DFT results

| Formula | Space group | System | Theory | Remark | Result |
|---|---|---|---|---|---|
| Sr3Hf2NbO9 | P4/mmm | - | PBEsol | doubtful | density of states within about 0.4 eV of the Fermi level 0.148 states/eV per atom |
| W2V2SeTe7 | P3m1 | - | r²SCAN | - | density of states within about 0.4 eV of the Fermi level 0.169 states/eV per atom; spin polarisation near the Fermi level 4.87 %; largest spin moment on one atom 1.178 μB |
| W3NbSe5Te3 | P3m1 | - | LAK | doubtful | density of states within about 0.4 eV of the Fermi level 0.265 states/eV per atom |
| ordered W0.5Mo0.5O2 | P2_1/c | - | PBEsol | doubtful | density of states within about 0.4 eV of the Fermi level 0.349 states/eV per atom |
| ordered Ta0.5Nb0.5Ru | P4mm | at 4 GPa | PBEsol | doubtful: the average over energy may be far from the value at the Fermi level itself, and can even change the other way | density of states within about 0.4 eV of the Fermi level 0.856 states/eV per atom |
| Si3CGe2 | Cm | +2% biaxial strain in the (010) plane, other dimensions held | r²SCAN | - | density of states within about 0.4 eV of the Fermi level 0.113 states/eV per atom |
| Co9Al2Ge | P-3m1 | - | PBEsol | - | density of states within about 0.4 eV of the Fermi level 1.478 states/eV per atom; spin polarisation near the Fermi level -64.16 %; largest spin moment on one atom 1.216 μB |
| NbMo3S8 | Imm2 | -0.5% biaxial strain in the (001) plane | PBE+D3(BJ) | doubtful | density of states within about 0.4 eV of the Fermi level 0.240 states/eV per atom |
| MnFe2Pt2Co7 | Pmm2 | +4.5% shear strain between [100] and [010] | r²SCAN | - | density of states within about 0.4 eV of the Fermi level 0.762 states/eV per atom; spin polarisation near the Fermi level -59.03 %; largest spin moment on one atom 3.721 μB |
| SrLaC12 | P4/mmm | - | LDA | - | density of states within about 0.4 eV of the Fermi level 0.680 states/eV per atom |
| NbWSe4 | P-3m1 | -1.6% biaxial strain in the (0001) plane | GFN1-xTB (tight binding) | - | density of states within about 0.4 eV of the Fermi level 0.605 states/eV per atom; energy relative to the unstrained cell 4.210 meV/atom; mean in-plane stress, positive in tension -2.414 GPa |
| ordered Sn0.5Ge0.5Se2 | P2_1/c | +1.6% uniaxial strain along [010] | PBEsol | doubtful | density of states within about 0.4 eV of the Fermi level 0.229 states/eV per atom |
| CuPb4Se4S4 | R3m | -1.2% biaxial strain in the (0001) plane | PBE+D3 | - | density of states within about 0.4 eV of the Fermi level 0.456 states/eV per atom |
| Bi3Sb3Se4S2 | P3m1 | at 4.5 GPa | PBEsol+D3(BJ) | - | density of states within about 0.4 eV of the Fermi level 0.160 states/eV per atom |
| Mn4Ni3Pd | Im-3m | at 12 GPa | PBEsol | - | density of states within about 0.4 eV of the Fermi level 0.826 states/eV per atom; largest spin moment on one atom 3.096 μB |
| MgMn2Se4 | Fd-3m | spins ferromagnetic | r²SCAN | doubtful | density of states within about 0.4 eV of the Fermi level 0.363 states/eV per atom; spin polarisation near the Fermi level 84.16 % |
| TiOs2 | P6_3/mmc | - | LDA | - | density of states within about 0.4 eV of the Fermi level 1.017 states/eV per atom |
| NbFe6Ge6 | P6/mmm | no spin | r2SCAN+rVV10 | doubtful | density of states within about 0.4 eV of the Fermi level 1.394 states/eV per atom |
| In5SbSe2Te7 | P3m1 | on the lattice of Bi5SbSe2Te7 | rVV10 | - | density of states within about 0.4 eV of the Fermi level 0.453 states/eV per atom |
| Nb2WMoS8 | P3m1 | +1% biaxial strain in the (0001) plane | GFN1-xTB (tight binding) | doubtful: it relaxed to a cell whose proportions differ from the given one's by over 8% | density of states within about 0.4 eV of the Fermi level 0.481 states/eV per atom; energy relative to the unstrained cell 2.041 meV/atom; mean in-plane stress, positive in tension 1.714 GPa |
| SrPbRu2O6 | Pmma | Pmma order with 33% unlike pairs | PBEsol | - | density of states within about 0.4 eV of the Fermi level 0.581 states/eV per atom; spin polarisation near the Fermi level -23.83 %; largest spin moment on one atom 1.128 μB |
| VMo4Si10 | I4/mmm | at 7.5 GPa | PBEsol | - | density of states within about 0.4 eV of the Fermi level 0.197 states/eV per atom |
| ordered Ge0.5Si4.5C | Cm | +3% biaxial strain in the (010) plane, other dimensions held | r²SCAN | - | density of states within about 0.4 eV of the Fermi level 0.091 states/eV per atom; energy relative to the unstrained cell 25.73 meV/atom; mean in-plane stress, positive in tension 7.841 GPa |
| LaYCo4Au4As4 | Pm | +2% uniaxial strain along [100], other dimensions held | PBEsol | - | density of states within about 0.4 eV of the Fermi level 0.768 states/eV per atom; spin polarisation near the Fermi level -20.23 %; largest spin moment on one atom 0.620 μB; energy relative to the unstrained cell 3.649 meV/atom; uniaxial stress, positive in tension 3.383 GPa |
| MgHgTe2 | Imma | - | LDA | - | density of states within about 0.4 eV of the Fermi level 0.355 states/eV per atom |
| CoAuIn2 | Cmmm | - | PBE | doubtful: the average over energy may be far from the value at the Fermi level itself, and can even change the other way | density of states within about 0.4 eV of the Fermi level 0.671 states/eV per atom; spin polarisation near the Fermi level -41.26 % |
| WV3O8 | Cmmm | - | PBEsol | - | density of states within about 0.4 eV of the Fermi level 0.497 states/eV per atom; spin polarisation near the Fermi level 52.13 %; largest spin moment on one atom 1.073 μB |
| Co7PtPd6 | P4/mmm | at 16 GPa | WC | - | density of states within about 0.4 eV of the Fermi level 1.147 states/eV per atom; spin polarisation near the Fermi level -65.07 %; largest spin moment on one atom 1.821 μB |
| NbWMo2S8 | Pmm2 | -3% biaxial strain in the (010) plane | PBE+D3(BJ) | - | density of states within about 0.4 eV of the Fermi level 0.245 states/eV per atom; energy relative to the unstrained cell 28.97 meV/atom; mean in-plane stress, positive in tension -9.240 GPa |
| CeIr3 | R-3m | - | PBEsol+SOC | doubtful: the average over energy may be far from the value at the Fermi level itself, and can even change the other way | density of states within about 0.4 eV of the Fermi level 1.907 states/eV per atom |
| ordered Ge0.5Si4.5C2 | Cm | +1% biaxial strain in the (100) plane | PBEsol | - | density of states within about 0.4 eV of the Fermi level 0.135 states/eV per atom; energy relative to the unstrained cell 2.458 meV/atom; mean in-plane stress, positive in tension 2.804 GPa |
| Mn3Fe8Co | R32 | -2.25% uniaxial strain along [1-100] | PBEsol | - | density of states within about 0.4 eV of the Fermi level 1.269 states/eV per atom; energy relative to the unstrained cell 8.028 meV/atom; uniaxial stress, positive in tension -11.71 GPa |